DFT results

With r2SCAN meta-GGA, we obtain for an O atom (bonded to 3 In and 1 Zn; to 4 In without the defect; 2.92 Å from the defect) at an O vacancy holding two H (charge 0; as two H on metals; the missing O was bonded to 4 In; nearest metals In at 1.9 Å, In at 2.1 Å, In at 2.4 Å, In at 2.6 Å and In at 3.4 Å) in amorphous In-Zn-O with In:Zn = 2:1 (remark: not checked against measurements; a learned potential made the glass; with the core hole its sign may differ) an initial-state O 1s binding-energy shift (relative to its element's mean in the defect-free film) of -0.23 eV and an initial-state O 1s binding-energy shift (relative to the same atom without the defect) of -0.17 eV. Calculations on an O atom (bonded to 3 In and 1 Zn; 3.21 Å from the defect) at an O vacancy holding one H (charge -1; as H on metal; the missing O was bonded to 2 In, 1 Ga and 1 Zn; nearest metals In at 2.0 Å, In at 2.2 Å, Zn at 2.5 Å, Ga at 3.0 Å and Zn at 3.1 Å) in amorphous In-Ga-Zn oxide (In:Ga:Zn = 2:1:3) with r2SCAN meta-GGA (remark: not checked against measurements; a learned potential made the glass; metals trap two of the electrons, and in HSE06 such forms are almost never as stable as charge +1; without the cell's charged background, about 0.2 eV higher per unit of positive charge; with the core hole its sign may differ) yield an initial-state O 1s binding-energy shift (relative to its element's mean in the defect-free film) of 0.44 eV and an initial-state O 1s binding-energy shift (relative to the same atom without the defect) of 0.07 eV. Calculations on an O atom (bonded to 1 In and 4 Zn; 3.98 Å from the defect) at interstitial H (charge -1; as a hydroxyl; nearest metals Zn at 2.2 Å, Zn at 2.5 Å, Zn at 2.6 Å, In at 2.8 Å and In at 2.9 Å) in amorphous In-Zn oxide (In:Zn = 1:2) with r2SCAN meta-GGA (remark: not checked against measurements; a learned potential made the glass; it may ionize in a larger cell; metals trap two of the electrons, and in HSE06 such forms are almost never as stable as charge +1; without the cell's charged background, about 0.2 eV higher per unit of positive charge; with the core hole its sign may differ) yield an initial-state O 1s binding-energy shift (relative to its element's mean in the defect-free film) of 0.05 eV and an initial-state O 1s binding-energy shift (relative to the same atom without the defect) of 0.07 eV. Calculations on an O atom (bonded to 3 In and 1 Zn; 2.70 Å from the defect) at an O vacancy holding one H (charge -1; as H on metal; the missing O was bonded to 4 In; nearest metals In at 1.7 Å, In at 1.8 Å, In at 2.2 Å, In at 2.4 Å and Zn at 3.2 Å) in amorphous In-Ga-Zn oxide (In:Ga:Zn = 5:1:3) with r2SCAN meta-GGA (remark: not checked against measurements; a learned potential made the glass; it may ionize in a larger cell; metals trap two of the electrons, and in HSE06 such forms are almost never as stable as charge +1; without the cell's charged background, about 0.2 eV higher per unit of positive charge; with the core hole its sign may differ) yield an initial-state O 1s binding-energy shift (relative to its element's mean in the defect-free film) of -0.17 eV and an initial-state O 1s binding-energy shift (relative to the same atom without the defect) of -0.01 eV. Calculations on an O atom (bonded to 2 In and 1 Zn; 3.35 Å from the defect) at an O vacancy holding one H (charge -1; as H on metal; the missing O was bonded to 2 In and 2 Zn; nearest metals Zn at 1.8 Å, Zn at 2.0 Å, In at 2.1 Å, In at 2.6 Å and Zn at 3.8 Å) in InGaZnO$_4$ in the amorphous phase with r2SCAN meta-GGA (remark: not checked against measurements; a learned potential made the glass; it may ionize in a larger cell; metals trap two of the electrons, and in HSE06 such forms are almost never as stable as charge +1; without the cell's charged background, about 0.2 eV higher per unit of positive charge; with the core hole its sign may differ) yield an initial-state O 1s binding-energy shift (relative to its element's mean in the defect-free film) of -0.26 eV and an initial-state O 1s binding-energy shift (relative to the same atom without the defect) of 0.25 eV. Calculations on an O atom (bonded to 2 Ga and 1 Zn; to 1 Ga and 2 Zn without the defect; 1.91 Å from the defect) at an O vacancy (charge +2; the missing O was bonded to 3 Ga; nearest metals Ga at 1.8 Å, Ga at 2.2 Å, Ga at 2.5 Å, Zn at 2.9 Å and Zn at 3.8 Å) in amorphous Ga-Zn oxide (Ga:Zn = 1:1) with r2SCAN meta-GGA (remark: not checked against measurements; a learned potential made the glass; includes a lasting rearrangement of the glass; without the cell's charged background, about 0.2 eV higher per unit of positive charge; with the core hole its sign may differ) yield an initial-state O 1s binding-energy shift (relative to its element's mean in the defect-free film) of 0.28 eV and an initial-state O 1s binding-energy shift (relative to the same atom without the defect) of 0.58 eV. Calculations on an O atom (bonded to 3 In and 1 Ga; 3.78 Å from the defect) at an O vacancy holding one H (charge -1; as H on metal; the missing O was bonded to 3 In and 1 Ga; nearest metals In at 1.9 Å, In at 2.0 Å, Ga at 2.1 Å, In at 2.7 Å and Ga at 3.7 Å) in amorphous In-Ga-O with In:Ga = 3:1 with r2SCAN meta-GGA (remark: not checked against measurements; a learned potential made the glass; it may ionize in a larger cell; metals trap two of the electrons, and in HSE06 such forms are almost never as stable as charge +1; without the cell's charged background, about 0.2 eV higher per unit of positive charge; with the core hole its sign may differ) yield an initial-state O 1s binding-energy shift (relative to its element's mean in the defect-free film) of -0.06 eV and an initial-state O 1s binding-energy shift (relative to the same atom without the defect) of 0.19 eV. With r2SCAN meta-GGA, we obtain for an O atom (bonded to 2 Ga and 1 Zn; 3.33 Å from the defect) at an O vacancy (charge 0; the missing O was bonded to 2 Ga and 1 Zn; nearest metals Ga at 1.6 Å, Zn at 1.8 Å, Ga at 2.3 Å, Ga at 2.5 Å and Zn at 3.4 Å) in amorphous Ga-Zn-O with Ga:Zn = 2:1 (remark: not checked against measurements; a learned potential made the glass; with the core hole its sign may differ) an initial-state O 1s binding-energy shift (relative to its element's mean in the defect-free film) of 0.06 eV and an initial-state O 1s binding-energy shift (relative to the same atom without the defect) of -0.19 eV. Calculations on an O atom (bonded to 1 In and 2 Ga; 2.51 Å from the defect) at an O vacancy (charge +2; the missing O was bonded to 3 Ga; nearest metals Ga at 2.0 Å, Ga at 2.2 Å, Ga at 2.3 Å, Ga at 3.2 Å and In at 3.5 Å) in amorphous In-Ga oxide (In:Ga = 1:1) with r2SCAN meta-GGA (remark: not checked against measurements; a learned potential made the glass; without the cell's charged background, about 0.2 eV higher per unit of positive charge; with the core hole its sign may differ) yield an initial-state O 1s binding-energy shift (relative to its element's mean in the defect-free film) of 0.73 eV and an initial-state O 1s binding-energy shift (relative to the same atom without the defect) of 0.23 eV. Calculations on an O atom (of a hydroxyl; neighbours Zn at 2.14 Å (which has 4 O), In at 2.22 Å (6 O), Zn at 2.23 Å (5 O); H at 0.965 Å; 0.97 Å from the defect) at interstitial H (charge -1; as a hydroxyl; nearest metals Ga at 2.6 Å, In at 2.7 Å, In at 2.7 Å, Zn at 2.8 Å and Zn at 2.8 Å) in a-In–Ga–Zn–O with cation ratio In:Ga:Zn = 3:1:2 with r2SCAN meta-GGA (remark: not checked against measurements; a learned potential made the glass; metals trap two of the electrons, and in HSE06 such forms are almost never as stable as charge +1; includes a lasting rearrangement of the glass; without the cell's charged background, about 0.2 eV higher per unit of positive charge; with the core hole its sign may differ) yield an initial-state O 1s binding-energy shift (relative to its element's mean in the defect-free film) of 0.68 eV and an initial-state O 1s binding-energy shift (relative to the same atom without the defect) of 0.48 eV. Calculations on an O atom (neighbours Zn at 1.89 Å (which has 4 O), Zn at 1.95 Å (4 O), Zn at 1.98 Å (4 O), Zn at 2.05 Å (4 O); 3.9 Å from the defect) at an O vacancy (charge +2; the missing O was bonded to 2 In and 2 Zn; nearest metals In at 2.2 Å, Zn at 2.2 Å, In at 2.4 Å, Zn at 2.5 Å and Zn at 3.2 Å) in amorphous In-Zn oxide (In:Zn = 1:5) with r2SCAN meta-GGA (remark: not checked against measurements; a learned potential made the glass; the structure isn't a minimum in HSE06; without the cell's charged background, about 0.2 eV higher per unit of positive charge; with the core hole its sign may differ) yield an initial-state O 1s binding-energy shift (relative to its element's mean in the defect-free film) of -0.01 eV and an initial-state O 1s binding-energy shift (relative to the same atom without the defect) of 0.81 eV. With r2SCAN meta-GGA, we obtain for an O atom (bonded to 1 In, 1 Ga and 1 Zn; 2.92 Å from the defect) at an O vacancy (charge +2; the missing O was bonded to 1 Ga and 3 Zn; nearest metals Ga at 1.8 Å, Zn at 2.0 Å, Zn at 2.3 Å, Zn at 2.5 Å and Ga at 2.9 Å) in amorphous In-Ga-Zn oxide (In:Ga:Zn = 1:1:4) (remark: not checked against measurements; a learned potential made the glass; without the cell's charged background, about 0.2 eV higher per unit of positive charge; with the core hole its sign may differ) an initial-state O 1s binding-energy shift (relative to its element's mean in the defect-free film) of 0.08 eV and an initial-state O 1s binding-energy shift (relative to the same atom without the defect) of 0.42 eV. With r2SCAN meta-GGA, we obtain for an O atom (bonded to 1 Ga and 3 Zn; 3.80 Å from the defect) at interstitial H (charge -1; as a hydroxyl; nearest metals Zn at 2.4 Å, Zn at 2.5 Å, Zn at 2.6 Å, Zn at 2.6 Å and Zn at 2.8 Å) in amorphous Ga-Zn-O with Ga:Zn = 1:5 (remark: not checked against measurements; a learned potential made the glass; it may ionize in a larger cell; metals trap two of the electrons, and in HSE06 such forms are almost never as stable as charge +1; includes a lasting rearrangement of the glass; without the cell's charged background, about 0.2 eV higher per unit of positive charge; with the core hole its sign may differ) an initial-state O 1s binding-energy shift (relative to its element's mean in the defect-free film) of -0.05 eV and an initial-state O 1s binding-energy shift (relative to the same atom without the defect) of -0.39 eV. With r2SCAN meta-GGA, we obtain for an O atom (bonded to 3 Ga; 2.96 Å from the defect) at an O vacancy (charge 0; the missing O was bonded to 1 In and 2 Ga; nearest metals Ga at 1.3 Å, Ga at 1.4 Å, In at 2.6 Å, Ga at 3.3 Å and In at 3.7 Å) in amorphous In-Ga-O with In:Ga = 1:5 (remark: not checked against measurements; a learned potential made the glass; with the core hole its sign may differ) an initial-state O 1s binding-energy shift (relative to its element's mean in the defect-free film) of 0.06 eV and an initial-state O 1s binding-energy shift (relative to the same atom without the defect) of 0.01 eV. Calculations on an O atom (bonded to 1 In and 3 Zn; 2.59 Å from the defect) at interstitial H (charge -1; as a hydroxyl; nearest metals Zn at 2.4 Å, In at 2.4 Å, Zn at 2.4 Å, In at 2.5 Å and Zn at 2.9 Å) in a-In–Ga–Zn–O with cation ratio In:Ga:Zn = 5:1:6 with r2SCAN meta-GGA (remark: not checked against measurements; a learned potential made the glass; the structure isn't a minimum in HSE06; it may ionize in a larger cell; metals trap two of the electrons, and in HSE06 such forms are almost never as stable as charge +1; without the cell's charged background, about 0.2 eV higher per unit of positive charge; with the core hole its sign may differ) yield an initial-state O 1s binding-energy shift (relative to its element's mean in the defect-free film) of -0.10 eV and an initial-state O 1s binding-energy shift (relative to the same atom without the defect) of 0.03 eV. With r2SCAN meta-GGA, we obtain for an O atom (bonded to 3 Ga; 3.28 Å from the defect) at an O vacancy (charge +2; the missing O was bonded to 3 Ga; nearest metals Ga at 2.2 Å, Ga at 2.4 Å, Ga at 2.5 Å, Ga at 2.5 Å and Ga at 2.8 Å) in amorphous Ga-Zn-O with Ga:Zn = 5:1 (remark: not checked against measurements; a learned potential made the glass; includes a lasting rearrangement of the glass; without the cell's charged background, about 0.2 eV higher per unit of positive charge; with the core hole its sign may differ) an initial-state O 1s binding-energy shift (relative to its element's mean in the defect-free film) of 0.55 eV and an initial-state O 1s binding-energy shift (relative to the same atom without the defect) of -0.19 eV.